r²SCAN with HSE06 band edges run on trigonal BaGe₄O₉ [P321, trigonal], Ge interstitial finished: peak photon energy emitted if hole capture by the +3 charge state is radiative = 0.83 eV
r²SCAN with HSE06 band edges run on triclinic TiMg₄N₄ [P1̄, triclinic], N interstitial finished: Eem (radiative e⁻ capture, initial charge +1) = 0.76 eV
r²SCAN with HSE06 band edges run on B-Ta₂O₅ [C2/c, monoclinic], O-site B, 8f site at (0.11, 0.45, 0.97) (remark: further charges may be stable) finished: peak photon energy emitted if hole capture by the 0 charge state is radiative = 3.26 eV
DD-RSH-CAM run on triclinic ordered Hf₀.₅Ti₀.₅O₂ [P1̄, triclinic], O vacancy, lattice site 2i, frac. coords [0.29, 0.04, 0.38] (remark: further charges may be stable) finished: peak photon energy emitted if hole capture by the +1 charge state is radiative = 2.90 eV